DFT results

Compound  Symmetry  Theory  Theoretical minimum vertical gap between the valence and conduction bands [eV]
ZnMnSnO4  P4122, no. 91  hybrid DFT (HSE06)  2.59